| formula | system | functional | remark | intrinsic-atomic-orbital (IAO) charge of Mo (ground state) [e] |
|---|---|---|---|---|
| a-HfO2-coated MoS2 monolayer | Mo atom (bonded to 5 S at 2.35 to 2.40 Å; 2.4 Å from the defect's centre; 3.0 Å into the monolayer MoS2 from the other interface) at an S vacancy (charge -1; spin moment 1 μB; 1.5 Å into the monolayer MoS2 from the interface) in a stack | HSE06 on HSE06+D3(BJ) geometries | one small model of the interface | 0.35 |
| a-Al2O3-coated MoS2 monolayer | Mo atom (bonded to 5 S at 2.36 to 2.37 Å; 2.4 Å from the defect's centre; 3.0 Å into the monolayer MoS2 from the other interface) at an S vacancy (charge +1; spin moment 1 μB; 1.6 Å into the monolayer MoS2 from the interface) in a stack | HSE06 on HSE06+D3(BJ) geometries | one small model of the interface | 0.41 |